Q: What does PET-OMat-S (machine-learned potential) give for VW (space group Fd$\bar{3}$m) (remark: without LO-TO splitting)?
A: The ω$_{max}$(Γ) is 282 1/cm.

Task: estimate the PBEsol result for Nb$_4$V$_2$CN (space group P$\bar{3}$m1).
Answer: volume per atom 13.8 Å^3/atom

Task: estimate the PET-OMAD-S (machine-learned potential) result for NiTi (space group P2$_1$/m) ([100] axis strained by +2%, remaining dimensions unchanged).
Answer: lowest zone-centre optic mode frequency (negative when imaginary) 122.1 1/cm

Task: estimate the LDA result for Mg$_5$Se$_2$Te$_3$ (space group I$\bar{4}$m2).
Answer: calculated VBM–CBM gap 1.98 eV